First-principles data

S1 Se1 Sn1 (space group P6$_{3}$mc), 2D form, 1 ML by LDA => energy of cleavage 0.20 J m-2
As3 Ga4 P1 (space group P-43m) by SevenNet-l3i5 (machine-learned potential) => V/N 22.9 Å3/atom
Al3InSb4 (space group P-43m), As substituting for Sb, 1 in 16 by PBEsol (remark: doubtful) => substitution energy E$_{sub}$ -0.40 eV
Janus PtSSe (space group P3m1), sheet, 3 layers by PBE+D3(BJ) => energy of cleavage 0.74 J m-2